Calculated properties

With transition-state theory on r²SCAN+rVV10, we obtain for the reaction HfCp(OMe)3 → C8H13HfO3* + H* (by C-H scission; HfCp(OMe)3 = (cyclopentadienyl)trimethoxohafnium) at a full inhibitor layer of aniline (bound by aniline → C6H6N* + ½ H2; 2.7 per nm²) on W(110) (clean surface) (cell footprint 1.48 nm², gas pressure set to 10 Pa) (remark: not checked against measurements; with estimated vibrations) a log10 of the forward prefactor in s⁻¹ at 250 °C, with the adsorbed state as the initial state of 7.1 and a log10 k_fwd (k_fwd in s⁻¹, adsorbed reactant) at 250 °C of -0.9.
Calculations on the reaction Hf(NMe2)4 → Hf(NMe2)3* + NMe2* (Hf(NMe2)4 = tetrakis(dimethylamido)hafnium) at a full inhibitor layer of CF3C2H4SH (bound by CF3C2H4SH → C3H4SF3* + ½ H2; 5.7 per nm²) on Ru(0001) (clean surface) (cell footprint 1.57 nm², gas pressure set to 10 Pa) with transition-state theory on r²SCAN+rVV10 (remark: not checked against measurements; a surface atom is drawn up, over an unknown barrier; from a constrained structure, not a true saddle; the inhibitors move aside, over an unknown barrier; with estimated vibrations) yield a log10 of the forward prefactor in s⁻¹ at 250 °C, with the adsorbed state as the initial state of 8.6 and a log10 k_fwd (k_fwd in s⁻¹, adsorbed reactant) at 250 °C of -58.5.
Calculations on the reaction ZrCp(NMe2)3 → C11H22N3Zr* + H* (by C-H scission, with the H going to the surface's N; ZrCp(NMe2)3 = (cyclopentadienyl)tris(dimethylamido)zirconium) on clean (100)-oriented TiN surface (cell footprint 1.16 nm², gas pressure set to 10 Pa) with transition-state theory on r²SCAN+rVV10 (remark: this method missed its lab check on sticking probabilities; crowded by its periodic images; with estimated vibrations) yield a log10 of the forward prefactor in s⁻¹ at 250 °C, with the adsorbed state as the initial state of 12.4 and a log10 k_fwd (k_fwd in s⁻¹, adsorbed reactant) at 250 °C of 1.0.
Calculations on the reaction O-[C3H9Si]* + HfCpCl3 → O-Hf(C5H5)Cl2* + [C3H9Si]Cl (HfCpCl3 = trichloro(cyclopentadienyl)hafnium) at a full inhibitor layer of (dimethylamino)trimethylsilane (bound by SiMe3(NMe2) + H* → SiC3H9* + C2H7N; 2.5 per nm²) on amorphous HfO2 surface with an OH density of 6.7 nm⁻² (cell footprint 1.19 nm², gas pressure set to 10 Pa) with transition-state theory on r²SCAN+rVV10 (remark: not checked against measurements; one patch of a glass that a learned potential made; with estimated vibrations) yield a log10 of the forward prefactor in s⁻¹ at 250 °C, with the adsorbed state as the initial state of 10.7 and a log10 k_fwd (k_fwd in s⁻¹, adsorbed reactant) at 250 °C of -11.4.
With transition-state theory on r²SCAN+rVV10, we obtain for the reaction [C2HN3]H* + RuO4 → [C2HN3]ORuO2(OH)* at a full inhibitor layer of 1,2,4-triazole (bound by triazole → C2H2N3* + ½ H2; 5.4 per nm²) on bare Cu(111) (1.48 nm² cell, gas at 10 Pa) (remark: not checked against measurements; from a constrained structure, not a true saddle; with estimated vibrations) a log10 of the forward prefactor in s⁻¹ at 250 °C, with the adsorbed state as the initial state of 11.6 and a log10 k_fwd (k_fwd in s⁻¹, adsorbed reactant) at 250 °C of 0.0.
With transition-state theory on r²SCAN+rVV10, we obtain for the reaction O-[C3H9Si]* + Cu(hfac)2 → O-Cu(hfac)* + [C3H9Si]hfac (Cu(hfac)2 = bis(hexafluoroacetylacetonato)copper) at a full inhibitor layer of (dimethylamino)trimethylsilane (bound by SiMe3(NMe2) + H* → SiC3H9* + C2H7N; 2.8 per nm²) on amorphous SiO2 surface with an OH density of 4.1 nm⁻² (cell footprint 1.45 nm², gas pressure set to 10 Pa) (remark: not checked against measurements; crowded by its periodic images; one patch of a glass that a learned potential made; the slab has a lower form; with estimated vibrations) a log10 of the forward prefactor in s⁻¹ at 250 °C, with the adsorbed state as the initial state of 11.7 and a log10 k_fwd (k_fwd in s⁻¹, adsorbed reactant) at 250 °C of -12.3.
With transition-state theory on r²SCAN+rVV10, we obtain for the reaction MoCl5 → MoCl4* + Cl* at a full inhibitor layer of pinacolborane (bound by HBpin + H* → BC6H12O2* + H2; 2.7 per nm²), less one molecule per cell, on amorphous Al2O3 with 7.2 OH per nm² (1.11 nm² cell, gas at 10 Pa) (remark: not checked against measurements; from a constrained structure, not a true saddle; one patch of a glass that a learned potential made; the slab has a lower form; with estimated vibrations) a log10 of the forward prefactor in s⁻¹ at 400 °C, with the adsorbed state as the initial state of 12.8 and a log10 k_fwd (k_fwd in s⁻¹, adsorbed reactant) at 400 °C of 6.7.
With transition-state theory on r²SCAN+rVV10, we obtain for the reaction MoF6 → MoF6* (between the inhibitors) at a full inhibitor layer of butanal (bound by butanal → C4H7O* + ½ H2; 5.9 per nm²), less one molecule per cell, on Mo(110) (clean surface) (cell footprint 1.54 nm², gas pressure set to 10 Pa) (remark: not checked against measurements; from a constrained structure, not a true saddle; the adsorbed precursor is ionized, so this holds only at about one per cell; the top may be a constrained point on the way into the layer; with estimated vibrations) a log10 of the forward prefactor in s⁻¹ at 400 °C, with the adsorbed state as the initial state of 12.2 and a log10 k_fwd (k_fwd in s⁻¹, adsorbed reactant) at 400 °C of 8.6.
With transition-state theory on r²SCAN+rVV10, we obtain for the reaction Ru(PhEt)(Et-chd·H)* + H2 → Ru(Et-chd·H)(H2)* + PhEt (with further changes of bonds) on β-Si3N4(0001) with 6.0 OH and 6.0 NH per nm², carrying the product of O-H* + Ru(PhEt)(Et-chd) → O-Ru(PhEt)(Et-chd·H)* (cell footprint 1.50 nm², gas pressure set to 10 Pa) (remark: not checked against measurements; a lower path may exist; from a constrained structure, not a true saddle; the ligand could probably leave far faster unaided; the slab has a lower form; with estimated vibrations) a log10 of the forward prefactor in s⁻¹ at 250 °C, with the adsorbed state as the initial state of 10.7 and a log10 k_fwd (k_fwd in s⁻¹, adsorbed reactant) at 250 °C of 0.1.